formula & space group & system & theory & remark & highest optical phonon frequency at Γ [cm⁻¹] \\
\hline
Ga2SiSnSr3 & Imm2 & +0.75% shear deformation between [001] and [100] & DFT-r2SCAN & without LO-TO splitting & 268 \\
AlBaGa2Mg4 & P4/mmm & - & DFT-PBEsol & without LO-TO splitting & 291 \\
MgHg4S4Se & R3m & +1.6% biaxial strain in the (0001) plane & DFT-r2SCAN & without LO-TO splitting & 348 \\
M'-type GdO4Ta & - & (001) in-plane biaxial strain of +1% & PET-OMat-S (machine-learned potential) & without LO-TO splitting & 771 \\
CuMgSr2 & P4mm & - & DFT-HSE06 & without LO-TO splitting & 208 \\
Nb2V3Al & R-3m & -2.4% biaxial strain in the (11-20) plane & DFT-r2SCAN & without LO-TO splitting & 486 \\
P4Se4Br3Cl & Cm & - & rVV10 & without LO-TO splitting & 386 \\
Au2Hf & P6/mmm & with the lattice vectors of HfCu2 & DFT-PBEsol & without LO-TO splitting & 301 \\
AsInO4 & I4_1/a & - & DFT-r2SCAN & without LO-TO splitting & 812 \\
BiCa4IS2 & I4/mmm & - & PET-OMat-S (machine-learned potential) & without LO-TO splitting & 222 \\
Be2S4SeZn3 & I-4m2 & - & PET-MAD-S 1.6 (machine-learned potential) & without LO-TO splitting & 597 \\
L12 NiPt3 & - & - & SevenNet-0 (machine-learned potential) & without LO-TO splitting & 182 \\
Cu2V3 & I4/mmm & at p = 9 GPa & PET-MAD-S 1.6 (machine-learned potential) & without LO-TO splitting & 336 \\
Cs2IKO & P4/mmm & - & DFT-PBEsol & without LO-TO splitting & 197 \\
BaPdSiZn2 & I4mm & - & DFT-r2SCAN & without LO-TO splitting & 268 \\
GeO4Pt & I4_1md & - & SevenNet-l3i5+D3(BJ) (machine-learned potential) & without LO-TO splitting & 769 \\